Relaxed structures from a DFT study of interstitial H near the interface of orthorhombic HfO2(100) on amorphous Al2O3

They can include metastable forms and reference structures, such as a clean host or a free molecule. Learned potentials proposed many of the starting structures, and made any amorphous part.

A periodic cell (Al54HHf50O181, net moment 1 μB), relaxed in r2SCAN:
286
Lattice="11.2608 0 0 0.0512 11.2991 0 0 0 24.4026" pbc="T T T"
O 7.081 3.944 0.029
O 6.163 1.586 0.091
O 3.606 8.155 0.116
O 7.464 8.691 0.138
O 4.485 10.744 0.102
O 1.372 3.406 0.16
O 4.663 4.468 0.24
O 8.576 6.101 0.159
O 10.047 10.053 0.381
O 8.968 2.179 0.532
O 11.077 6.456 0.545
O 1.806 10.952 0.558
Hf 6.405 11.049 0.929
Hf 1.891 1.663 1.125
Hf 8.82 4.235 1.137
Hf 4.12 6.371 1.059
Hf 11.055 8.334 1.221
Hf 1.06 5.062 1.421
Hf 5.51 3.025 1.46
Hf 7.512 7.188 1.503
Hf 3.244 9.695 1.461
Hf 9.843 0.616 1.553
O 3.755 1.792 1.825
O 8.145 10.891 1.979
O 10.59 4.024 2.083
O 1.54 8.536 2.077
O 5.899 6.129 2.224
O 9.42 7.891 2.406
O 0.432 1.135 2.497
O 7.292 3.393 2.547
O 2.801 5.615 2.531
O 5.091 10.164 2.464
O 6.045 1.193 2.68
O 3.86 7.949 2.718
O 1.627 3.372 2.767
O 8.336 5.637 2.784
O 10.56 10.203 2.839
O 0.399 6.334 3.148
O 7.087 8.49 3.129
O 9.375 1.736 3.24
O 4.873 3.903 3.242
O 2.659 10.854 3.158
Hf 4.335 0.626 3.704
Hf 8.785 9.61 3.685
Hf 11.108 2.874 3.767
Hf 6.572 5.097 3.848
Hf 2.116 7.389 3.778
Hf 7.526 1.817 4.059
Hf 3.055 4.064 4.109
Hf 9.845 6.323 4.067
Hf 5.309 8.61 4.08
Hf 0.811 10.836 4.098
O 3.153 1.99 4.624
O 7.688 11.043 4.626
O 9.948 4.288 4.665
O 5.412 6.557 4.695
O 0.939 8.792 4.657
O 0.145 1.275 5.121
O 2.396 5.806 5.14
O 9.176 8.061 5.069
O 4.666 10.35 5.112
O 6.901 3.514 5.173
O 5.767 1.279 5.335
O 1.289 3.535 5.389
O 8.049 5.792 5.364
O 3.534 8.081 5.355
O 10.312 10.315 5.404
O 8.779 2.001 5.838
O 11.048 6.52 5.848
O 6.573 8.805 5.818
O 4.296 4.261 5.858
O 2.056 11.027 5.853
Hf 1.936 1.774 6.379
Hf 8.704 4.053 6.39
Hf 4.195 6.329 6.387
Hf 10.945 8.579 6.386
Hf 6.484 10.845 6.363
Hf 9.932 0.594 6.703
Hf 5.465 2.836 6.716
Hf 0.944 5.11 6.737
Hf 7.731 7.378 6.698
Hf 3.243 9.642 6.723
O 6.039 6.203 7.237
O 3.759 1.659 7.279
O 10.525 3.936 7.295
O 1.514 8.505 7.295
O 8.278 10.742 7.3
O 0.463 1.088 7.717
O 7.237 3.376 7.749
O 2.725 5.623 7.735
O 9.479 7.912 7.731
O 5.045 10.143 7.781
O 6.128 1.115 7.993
O 1.608 3.345 8.02
O 8.41 5.623 7.97
O 3.882 7.904 7.96
O 10.616 10.131 8.002
O 9.376 1.715 8.477
O 4.875 3.908 8.476
O 0.368 6.218 8.535
O 7.153 8.451 8.46
O 2.699 10.716 8.506
Hf 4.378 0.56 9.018
Hf 11.069 2.809 9.017
Hf 6.571 5.1 8.966
Hf 2.109 7.344 8.991
Hf 8.832 9.638 9.045
Hf 3.083 3.973 9.339
Hf 0.832 10.75 9.271
Hf 7.571 1.811 9.387
Hf 9.792 6.272 9.387
Hf 5.354 8.555 9.353
O 5.308 6.497 9.765
O 3.167 1.922 9.903
O 0.918 8.725 9.908
O 9.96 4.267 9.956
O 7.705 11.099 9.958
O 0.199 1.169 10.269
O 6.943 3.525 10.348
O 2.401 5.698 10.276
O 9.328 8.049 10.372
O 7.819 5.838 10.504
O 4.731 10.297 10.487
O 3.508 8.031 10.624
O 10.262 10.397 10.608
O 5.712 1.313 10.659
O 1.305 3.417 10.684
O 6.753 8.859 10.985
O 8.854 2.022 11.153
O 4.337 4.227 11.172
O 2.067 10.842 11.177
Hf 1.871 1.513 11.498
O 11.167 6.548 11.512
Hf 8.589 4.149 11.574
Hf 4.192 6.277 11.556
Hf 11.06 8.778 11.654
Hf 6.506 10.831 11.685
Hf 1.116 4.98 11.928
Hf 7.852 7.415 11.869
Hf 9.936 0.602 12.146
Hf 5.37 2.756 12.145
Hf 3.412 9.514 12.096
O 5.936 6.766 12.35
O 3.429 1.95 12.68
O 10.476 4.334 12.695
O 8.408 10.579 12.683
O 2.631 5.832 12.791
O 1.542 8.505 12.751
O 0.345 1.67 12.867
O 7.069 3.53 12.944
O 9.677 8.026 13.021
Al 10.231 6.25 13.136
O 11.08 10.315 13.113
O 6.136 0.987 13.152
O 8.483 5.753 13.212
O 5.25 9.811 13.151
O 3.839 7.773 13.398
O 9.353 2.109 13.855
Al 10.927 3.015 13.904
O 1.432 3.806 13.855
Al 5.617 7.779 13.891
O 7.415 8.086 13.886
O 2.866 10.434 13.863
Al 2.145 7.147 13.999
O 4.451 3.734 14.117
Al 8.659 9.411 14.109
Al 2.947 2.818 14.15
O 0.429 6.219 14.161
Al 1.21 9.86 14.193
Al 7.862 2.887 14.365
Al 6.364 0.419 14.805
Al 7.649 5.954 14.801
O 5.874 6.093 14.79
Al 4.214 9.956 14.979
Al 4.463 5.117 15.175
O 7.649 10.53 15.187
O 2.758 5.796 15.349
O 1.572 8.36 15.256
O 8.055 4.302 15.426
Al 1.006 4.971 15.358
O 6.961 1.909 15.466
O 2.375 2.045 15.512
O 10.769 3.931 15.533
O 5.273 8.544 15.471
O 9.716 9.232 15.588
O 0.766 10.924 15.624
H 9.281 7.581 15.713
O 4.97 0.059 15.765
O 8.855 6.711 15.916
Al 1.678 0.873 16.491
O 3.204 9.935 16.471
Al 9.338 4.066 16.645
Al 10.954 9.947 16.607
Al 8.306 10.234 16.819
O 4.424 4.835 16.931
Al 2.202 8.614 16.912
Al 6.075 8.163 17.007
Al 7.315 1.987 17.17
O 9.065 2.387 17.198
O 1.145 5.252 17.191
O 6.578 6.465 17.44
O 7.778 8.652 17.42
Al 2.917 5.65 17.452
O 9.829 10.933 17.522
Al 4.334 10.984 17.459
O 7.341 0.289 17.696
O 0.519 1.464 17.715
O 3.092 7.37 17.745
Al 8.465 6.913 17.82
O 0.723 9.136 17.802
O 2.79 0.633 17.854
O 6.444 3.209 17.933
Al 5.912 4.844 17.896
O 5.248 9.403 17.907
O 8.923 5.083 18.028
Al 10.115 1.29 18.118
O 10.265 7.142 18.333
Al 0.212 5.849 18.595
O 5.069 0.327 18.953
Al 1.664 1.106 19.162
O 3.094 5.338 19.274
Al 0.05 8.329 19.315
Al 6.897 0.086 19.408
O 1.218 6.986 19.492
Al 4.951 9.214 19.596
O 10.113 2.083 19.735
O 1.656 2.846 19.744
O 5.829 4.949 19.66
O 7.927 6.827 19.727
Al 3.041 7.233 19.743
O 10.809 4.713 19.774
O 3.185 9.187 19.837
O 4.948 7.475 19.861
Al 9.007 5.114 19.967
O 0.546 11.179 19.978
O 8.664 0.143 20.141
Al 3.029 3.885 20.229
O 9.792 8.9 20.151
O 6.738 1.623 20.337
O 4.422 2.846 20.287
O 8.083 3.684 20.334
Al 6.256 6.462 20.341
O 6.376 9.976 20.324
Al 4.48 1.095 20.413
Al 0.054 3.167 20.393
Al 6.235 3.378 20.421
O 2.788 0.57 20.503
Al 8.528 1.94 20.642
Al 2.048 10.24 20.746
Al 10.205 10.59 20.655
O 0.828 8.927 20.978
Al 8.868 7.701 21.142
O 9.27 5.99 21.562
O 3.024 7.158 21.802
O 2.502 4.288 21.928
O 5.012 0.324 21.957
O 7.708 8.717 22.045
O 0.19 2.735 22.104
O 6.387 6.257 22.074
Al 6.331 10.271 22.073
O 6.149 3.524 22.249
O 8.672 2.061 22.414
O 0.457 6.334 22.445
Al 0.275 8.094 22.405
O 2.763 10.094 22.425
O 10.282 10.559 22.411
O 5.27 8.892 22.544
Al 2.12 5.89 22.641
Al 3.571 8.542 22.792
Al 1.77 2.973 22.894
O 9.824 7.979 22.904
Al 3.656 0.166 23.09
Al 6.548 7.777 23.113
Al 7.19 2.489 23.333
Al 10.012 5.993 23.29
O 2.72 1.607 23.404
Al 10.127 2.463 23.419
Al 6.008 4.975 23.387
Al 8.821 9.578 23.399
O 7.412 10.859 23.39
O 9.995 4.218 23.774
O 0.825 8.905 23.834
Al 0.279 10.656 23.803
O 11.123 1.112 24.229
O 5.876 6.673 24.325
O 2.411 5.83 24.371

A periodic cell (Al54HHf50O181, charge -1), relaxed in r2SCAN:
286
Lattice="11.2608 0 0 0.0512 11.2991 0 0 0 24.4026" pbc="T T T"
O 6.154 1.595 0.055
O 8.558 6.113 0.15
O 3.594 8.154 0.121
O 4.471 10.751 0.105
O 1.341 3.407 0.162
O 4.66 4.473 0.223
O 7.445 8.707 0.151
O 10.045 10.051 0.364
O 11.066 6.46 0.536
O 1.805 10.948 0.547
O 9.027 2.2 0.576
Hf 6.406 11.059 0.914
Hf 1.892 1.668 1.119
Hf 8.806 4.238 1.119
Hf 4.118 6.367 1.05
Hf 11.056 8.332 1.213
Hf 5.518 3.031 1.435
Hf 1.047 5.072 1.42
Hf 9.851 0.613 1.545
Hf 7.501 7.193 1.502
Hf 3.246 9.697 1.466
O 3.757 1.806 1.812
O 8.147 10.898 1.968
O 10.574 4.055 2.091
O 1.542 8.538 2.067
O 5.89 6.131 2.224
O 9.419 7.896 2.4
O 0.434 1.141 2.489
O 7.292 3.401 2.527
O 2.801 5.617 2.522
O 5.097 10.169 2.46
O 6.049 1.204 2.661
O 3.863 7.955 2.719
O 1.622 3.379 2.759
O 8.327 5.645 2.782
O 10.569 10.202 2.828
O 0.4 6.35 3.136
O 7.091 8.495 3.129
O 2.663 10.869 3.146
O 9.381 1.729 3.247
O 4.88 3.904 3.228
Hf 4.344 0.636 3.696
Hf 8.789 9.618 3.678
Hf 11.104 2.883 3.76
Hf 6.573 5.1 3.845
Hf 2.121 7.395 3.773
Hf 7.531 1.822 4.053
Hf 3.063 4.063 4.098
Hf 9.844 6.329 4.06
Hf 5.314 8.62 4.078
Hf 0.814 10.852 4.091
O 3.157 1.994 4.61
O 0.948 8.808 4.645
O 7.682 11.049 4.612
O 9.953 4.296 4.668
O 5.434 6.567 4.697
O 0.148 1.285 5.117
O 2.409 5.808 5.118
O 9.178 8.071 5.067
O 4.671 10.363 5.103
O 6.912 3.522 5.174
O 5.773 1.294 5.33
O 1.297 3.535 5.373
O 8.058 5.798 5.366
O 3.543 8.087 5.35
O 10.313 10.328 5.385
O 8.777 2.009 5.834
O 4.311 4.264 5.849
O 11.063 6.537 5.818
O 6.574 8.812 5.816
O 2.066 11.038 5.838
Hf 1.947 1.782 6.378
Hf 8.708 4.058 6.398
Hf 4.212 6.334 6.386
Hf 10.958 8.597 6.365
Hf 6.484 10.861 6.364
Hf 9.94 0.607 6.702
Hf 5.482 2.85 6.731
Hf 0.961 5.116 6.712
Hf 7.722 7.382 6.697
Hf 3.258 9.657 6.721
O 3.775 1.68 7.27
O 10.531 3.945 7.291
O 6.049 6.201 7.255
O 1.528 8.528 7.273
O 8.283 10.748 7.281
O 0.47 1.102 7.711
O 2.739 5.63 7.694
O 9.499 7.913 7.736
O 7.255 3.389 7.78
O 5.057 10.15 7.77
O 6.138 1.129 7.995
O 1.621 3.356 8.004
O 8.412 5.63 7.977
O 3.9 7.904 7.951
O 10.623 10.144 7.972
O 0.389 6.251 8.445
O 9.374 1.728 8.468
O 4.915 3.927 8.493
O 7.159 8.447 8.452
O 2.706 10.736 8.486
Hf 4.4 0.557 9.021
Hf 11.074 2.823 9.019
Hf 6.607 5.114 9.016
Hf 2.121 7.361 8.958
Hf 8.828 9.678 9.043
Hf 3.107 3.959 9.339
Hf 9.83 6.381 9.315
Hf 0.831 10.762 9.27
Hf 7.575 1.84 9.428
Hf 5.377 8.525 9.38
O 5.333 6.47 9.808
O 3.201 1.926 9.881
O 0.928 8.752 9.893
O 7.674 11.104 9.94
O 10.11 4.366 9.993
O 2.418 5.698 10.203
O 0.199 1.176 10.276
O 6.971 3.577 10.416
O 9.221 8.095 10.393
O 4.721 10.289 10.46
O 1.334 3.415 10.629
O 8.054 5.829 10.554
O 3.49 8.004 10.588
O 10.258 10.374 10.55
O 5.73 1.337 10.707
O 6.72 8.83 10.997
O 8.885 2.045 11.091
O 11.037 6.64 11.118
O 2.088 10.86 11.149
O 4.355 4.211 11.229
Hf 1.907 1.54 11.484
Hf 4.067 6.225 11.592
Hf 10.978 8.729 11.609
Hf 8.612 4.123 11.686
Hf 0.758 5.058 11.658
Hf 6.486 10.803 11.686
Hf 7.833 7.367 11.96
Hf 3.365 9.485 12.041
Hf 9.977 0.621 12.145
Hf 5.41 2.753 12.278
O 5.877 6.781 12.29
O 10.519 4.075 12.581
O 8.384 10.572 12.622
O 3.41 2.022 12.697
O 2.247 5.771 12.715
O 1.457 8.466 12.739
O 0.467 1.654 12.889
O 7.223 3.342 13.073
O 9.657 8.017 13.121
O 5.173 9.74 13.093
O 11.059 10.309 13.06
O 6.047 0.904 13.196
O 8.297 5.665 13.157
O 3.77 7.644 13.265
O 9.376 1.762 13.727
Al 5.55 7.82 13.823
O 7.344 8.217 13.835
O 2.843 10.41 13.811
Al 10.892 2.913 13.917
Al 2.124 7.133 13.967
Al 8.652 9.464 14.047
O 4.434 3.719 14.171
Al 1.182 9.866 14.152
Al 2.93 2.741 14.266
O 1.302 3.631 14.455
Al 8.199 2.906 14.564
O 0.33 6.32 14.603
O 5.831 6.177 14.72
Al 6.473 0.442 14.828
Al 7.557 5.795 14.789
Al 10.121 7.274 14.764
Al 4.178 10.069 14.961
O 9.823 3.661 15.141
Al 4.529 5.128 15.205
O 2.886 5.875 15.217
O 1.676 8.401 15.23
O 7.804 10.555 15.216
O 5.135 8.588 15.408
O 9.995 8.992 15.384
O 2.731 1.611 15.466
O 7.158 1.852 15.523
Al 1.268 5.085 15.469
O 0.731 10.905 15.591
O 5.099 0.025 15.807
O 7.545 4.299 15.764
O 8.861 6.551 15.779
Al 1.788 0.697 16.513
O 3.138 10.093 16.48
Al 10.945 9.92 16.571
Al 9.167 4.233 16.732
Al 6.027 8.241 16.903
Al 2.251 8.641 16.904
Al 8.188 10.364 16.928
O 4.595 4.87 16.956
H 10.621 4.8 17.137
Al 7.301 2.038 17.248
O 1.482 5.147 17.241
O 7.784 8.72 17.298
O 9.012 2.489 17.379
O 6.532 6.624 17.361
O 9.796 10.951 17.411
Al 4.361 11.05 17.487
Al 3.163 5.656 17.642
O 0.551 1.413 17.66
Al 8.378 6.985 17.745
O 7.274 0.337 17.783
Al 6.285 4.858 17.803
O 3.144 7.408 17.759
O 0.703 9.091 17.76
O 5.235 9.442 17.876
O 2.831 0.679 17.965
Al 10.137 1.333 18.082
O 8.366 5.128 18.114
O 6.344 3.095 18.159
O 10.193 7.071 18.231
Al 0.161 5.719 18.401
O 5.043 0.27 19.055
Al 1.639 1.151 19.188
Al 11.274 8.229 19.254
O 3.201 5.4 19.418
O 1.168 6.889 19.387
Al 6.875 0.092 19.499
O 5.935 5.013 19.577
Al 4.923 9.266 19.574
O 1.614 2.913 19.739
O 10.672 4.711 19.684
O 7.856 6.98 19.734
O 10.156 2.015 19.759
Al 2.993 7.276 19.79
O 3.147 9.234 19.805
O 4.89 7.541 19.903
O 0.541 11.153 19.944
Al 8.887 5.143 19.953
O 8.658 0.115 20.144
O 9.793 8.88 20.103
Al 6.234 3.367 20.237
O 4.399 2.849 20.259
O 8.103 3.636 20.343
Al 3.021 3.899 20.266
Al 6.208 6.521 20.318
O 6.376 9.943 20.346
O 6.735 1.596 20.434
Al 11.256 3.221 20.382
Al 4.423 1.11 20.46
O 2.721 0.622 20.582
Al 10.211 10.566 20.624
Al 8.542 1.917 20.658
Al 2.006 10.246 20.732
O 0.829 8.867 20.926
Al 8.822 7.728 21.116
O 9.203 6.009 21.54
O 2.965 7.182 21.81
O 4.978 0.313 21.978
O 2.486 4.286 21.956
O 0.155 2.772 22.095
O 6.34 6.292 22.058
O 7.697 8.739 22.071
Al 6.307 10.266 22.089
O 6.103 3.569 22.162
O 8.649 2.045 22.439
O 0.422 6.319 22.425
Al 0.256 8.086 22.377
O 2.724 10.089 22.42
O 10.298 10.532 22.381
Al 2.087 5.889 22.646
O 5.245 8.9 22.572
Al 3.544 8.547 22.802
Al 1.731 2.971 22.895
O 9.809 7.976 22.89
Al 3.612 0.159 23.099
Al 6.529 7.785 23.116
Al 7.096 2.506 23.218
Al 5.993 4.982 23.337
Al 9.974 6.002 23.262
O 2.699 1.616 23.413
Al 10.104 2.47 23.426
Al 8.811 9.576 23.397
O 7.403 10.866 23.391
O 9.97 4.233 23.758
O 0.815 8.89 23.814
Al 0.279 10.647 23.783
O 11.122 1.101 24.198
O 5.874 6.673 24.326
O 7.078 3.932 24.373
O 2.396 5.834 24.368

A periodic cell (Al54HHf50O181, charge +1), relaxed in HSE06:
286
Lattice="11.2608 0 0 0.0512 11.2991 0 0 0 24.4026" pbc="T T T"
O 7.085 3.943 0.033
O 6.178 1.585 0.09
O 3.607 8.15 0.11
O 7.465 8.69 0.129
O 4.482 10.746 0.094
O 1.37 3.397 0.158
O 4.677 4.475 0.24
O 8.581 6.097 0.159
O 10.042 10.05 0.377
O 8.976 2.186 0.522
O 11.082 6.457 0.542
O 1.803 10.949 0.546
Hf 6.405 11.044 0.912
Hf 4.127 6.366 1.05
Hf 1.895 1.653 1.11
Hf 8.828 4.234 1.127
Hf 11.056 8.331 1.21
Hf 1.062 5.06 1.411
Hf 3.24 9.692 1.448
Hf 9.845 0.616 1.542
Hf 5.516 3.021 1.452
Hf 7.519 7.191 1.493
O 3.757 1.799 1.826
O 8.144 10.903 1.977
O 10.593 4.037 2.087
O 1.536 8.548 2.078
O 5.901 6.156 2.23
O 9.424 7.897 2.407
O 0.432 1.142 2.487
O 7.291 3.401 2.544
O 2.799 5.624 2.523
O 5.086 10.17 2.454
O 6.045 1.2 2.679
O 3.855 7.958 2.715
O 1.627 3.381 2.766
O 8.337 5.644 2.784
O 10.556 10.218 2.837
O 0.402 6.346 3.142
O 7.091 8.504 3.117
O 2.66 10.868 3.142
O 9.379 1.747 3.227
O 4.879 3.921 3.229
Hf 4.334 0.628 3.687
Hf 8.781 9.613 3.667
Hf 11.11 2.874 3.752
Hf 6.575 5.099 3.834
Hf 2.116 7.388 3.765
Hf 7.531 1.819 4.045
Hf 3.061 4.064 4.096
Hf 9.85 6.326 4.061
Hf 5.311 8.611 4.064
Hf 0.815 10.841 4.084
O 3.172 2.001 4.629
O 7.705 11.052 4.632
O 9.968 4.298 4.67
O 5.441 6.572 4.705
O 0.956 8.804 4.662
O 0.162 1.28 5.113
O 2.414 5.808 5.133
O 9.189 8.069 5.069
O 4.681 10.353 5.105
O 6.916 3.517 5.161
O 5.78 1.285 5.337
O 1.303 3.538 5.39
O 8.067 5.794 5.37
O 3.547 8.083 5.353
O 10.334 10.322 5.405
O 8.8 2.013 5.825
O 4.314 4.276 5.848
O 11.071 6.533 5.841
O 6.587 8.819 5.809
O 2.078 11.04 5.84
Hf 6.491 10.851 6.346
Hf 1.945 1.774 6.367
Hf 8.714 4.044 6.371
Hf 4.211 6.329 6.372
Hf 10.961 8.585 6.367
Hf 9.945 0.598 6.691
Hf 5.471 2.849 6.704
Hf 0.962 5.111 6.718
Hf 7.726 7.386 6.679
Hf 3.252 9.648 6.707
O 6.054 6.215 7.248
O 3.763 1.696 7.296
O 10.529 3.97 7.309
O 1.527 8.527 7.303
O 8.284 10.767 7.309
O 0.466 1.099 7.708
O 7.236 3.392 7.728
O 2.732 5.639 7.727
O 9.493 7.901 7.73
O 5.048 10.157 7.776
O 6.125 1.129 7.994
O 1.612 3.361 8.027
O 8.409 5.633 7.988
O 3.902 7.908 7.959
O 10.617 10.137 8.001
O 9.383 1.743 8.467
O 4.9 3.949 8.481
O 0.388 6.238 8.524
O 7.168 8.469 8.453
O 2.707 10.734 8.496
Hf 4.376 0.575 9.011
Hf 11.075 2.824 9.007
Hf 6.593 5.115 8.972
Hf 2.129 7.354 8.972
Hf 8.831 9.659 9.035
Hf 3.096 3.975 9.335
Hf 9.811 6.32 9.302
Hf 5.36 8.576 9.335
Hf 0.841 10.746 9.263
Hf 7.573 1.811 9.355
O 5.392 6.519 9.804
O 3.189 1.939 9.925
O 0.924 8.715 9.918
O 10.026 4.31 9.991
O 7.712 11.113 9.967
O 0.221 1.175 10.25
O 7.037 3.561 10.299
O 2.407 5.705 10.267
O 9.325 8.054 10.363
O 4.741 10.315 10.48
O 8.041 5.841 10.589
O 3.539 8.032 10.607
O 10.273 10.401 10.61
O 5.731 1.351 10.675
O 1.326 3.423 10.692
O 6.752 8.885 10.977
O 8.877 2.022 11.14
O 4.37 4.237 11.178
O 2.079 10.847 11.169
Hf 1.864 1.515 11.492
O 11.018 6.518 11.524
Hf 8.608 4.054 11.583
Hf 4.18 6.281 11.561
Hf 11.048 8.774 11.649
Hf 6.495 10.852 11.687
Hf 1.063 4.982 11.91
Hf 7.811 7.465 11.874
Hf 3.406 9.507 12.091
Hf 9.943 0.582 12.162
Hf 5.313 2.739 12.197
O 5.944 6.773 12.346
O 3.406 1.948 12.707
O 10.454 4.32 12.708
O 1.531 8.486 12.738
O 8.402 10.586 12.693
O 2.581 5.84 12.751
O 0.338 1.667 12.863
O 7.072 3.496 12.924
O 9.649 8.05 13.023
O 5.239 9.793 13.129
O 11.088 10.31 13.104
O 6.105 0.976 13.171
O 8.502 5.77 13.165
Al 10.22 6.288 13.21
O 3.839 7.738 13.365
O 9.349 2.106 13.83
O 1.413 3.817 13.827
Al 10.928 3.009 13.911
Al 5.604 7.776 13.893
O 7.401 8.089 13.88
O 2.865 10.406 13.862
Al 2.145 7.133 13.996
O 4.432 3.73 14.123
Al 8.643 9.418 14.122
Al 2.914 2.831 14.163
O 0.422 6.223 14.177
Al 1.208 9.845 14.199
Al 7.861 2.869 14.364
Al 6.348 0.408 14.822
Al 7.65 5.947 14.772
O 5.875 6.078 14.772
Al 4.195 9.945 14.998
Al 4.457 5.118 15.183
O 1.583 8.35 15.247
O 7.629 10.518 15.195
O 2.752 5.783 15.318
O 8.072 4.299 15.388
Al 1.006 4.965 15.362
O 6.963 1.897 15.463
O 2.31 2.071 15.513
O 10.771 3.923 15.53
O 5.251 8.53 15.468
O 9.707 9.236 15.581
O 0.765 10.913 15.621
H 9.252 7.593 15.707
O 4.95 0.05 15.768
O 8.848 6.711 15.885
Al 1.662 0.872 16.496
O 3.191 9.927 16.484
Al 9.332 4.055 16.637
Al 10.944 9.949 16.606
Al 8.294 10.229 16.826
O 4.412 4.846 16.932
Al 2.19 8.603 16.914
Al 6.067 8.157 17.007
Al 7.315 1.984 17.17
O 9.064 2.379 17.192
O 1.147 5.252 17.186
O 6.572 6.462 17.432
O 7.77 8.639 17.404
Al 2.909 5.644 17.479
O 9.815 10.928 17.515
Al 4.321 10.979 17.469
O 7.333 0.288 17.695
O 0.505 1.44 17.723
O 3.085 7.363 17.742
O 2.784 0.642 17.846
Al 8.457 6.901 17.814
O 0.706 9.123 17.79
O 6.443 3.222 17.888
Al 5.904 4.846 17.896
O 5.246 9.4 17.904
O 8.923 5.08 18.008
Al 10.101 1.277 18.131
O 10.255 7.134 18.33
Al 0.203 5.846 18.589
O 5.063 0.325 18.952
Al 1.655 1.098 19.163
O 3.087 5.332 19.284
Al 0.042 8.321 19.311
Al 6.889 0.089 19.409
O 1.213 6.982 19.479
Al 4.95 9.205 19.595
O 10.11 2.087 19.734
O 1.653 2.839 19.744
O 5.826 4.938 19.658
O 7.923 6.812 19.721
Al 3.034 7.232 19.75
O 10.804 4.707 19.76
O 3.185 9.178 19.835
O 4.947 7.467 19.856
Al 9.005 5.113 19.959
O 0.541 11.169 19.978
O 8.668 0.149 20.124
O 9.789 8.892 20.148
Al 3.025 3.877 20.235
O 6.739 1.627 20.328
O 4.42 2.841 20.3
O 8.078 3.684 20.327
Al 6.253 6.452 20.34
O 6.37 9.978 20.321
Al 4.47 1.09 20.41
Al 0.053 3.167 20.39
Al 6.233 3.377 20.439
O 2.781 0.559 20.495
Al 8.526 1.944 20.638
Al 2.044 10.229 20.74
Al 10.2 10.581 20.651
O 0.823 8.919 20.968
Al 8.865 7.692 21.137
O 9.274 5.989 21.552
O 3.018 7.154 21.798
O 2.491 4.285 21.927
O 5.003 0.318 21.951
O 7.705 8.709 22.036
O 0.187 2.737 22.099
O 6.383 6.254 22.072
Al 6.319 10.267 22.069
O 6.16 3.525 22.258
O 8.674 2.063 22.409
O 0.455 6.339 22.444
Al 0.266 8.096 22.398
O 2.759 10.085 22.418
O 10.273 10.543 22.406
O 5.268 8.884 22.538
Al 2.114 5.888 22.639
Al 3.569 8.536 22.785
Al 1.763 2.97 22.891
O 9.818 7.973 22.901
Al 3.646 0.159 23.081
Al 6.549 7.775 23.105
Al 7.203 2.492 23.336
Al 10.013 5.994 23.282
O 2.713 1.603 23.4
Al 10.129 2.466 23.412
Al 6.019 4.976 23.389
Al 8.816 9.57 23.387
O 7.403 10.849 23.382
O 9.998 4.221 23.771
O 0.815 8.906 23.828
Al 0.267 10.652 23.794
O 11.117 1.105 24.219
O 5.889 6.671 24.324
O 2.417 5.82 24.365
